optB88-vdW//rev-vdW-DF2 run on fragmentation of surface-bound Mo((CH3)3CN)2 into the adsorbates Mo((CH3)3CN) and (CH3)3CN on the molybdenum (111) face (remark: this method puts whole depositions too far uphill) finished: reaction energy (each species adsorbed separately) = 0.74 eV
rev-vdW-DF2//r2SCAN+rVV10 run on clean ruthenium (0001) surface, reaction SiMe2Cl2 → SiC2H6* + Cl* + Cl* (SiMe2Cl2 = dichlorodimethylsilane), 1.01 nm² of surface per supercell (remark: not checked against measurements) finished: reaction energy (from the separated reactants to the adsorbed products, with the surface annealed) = -2.92 eV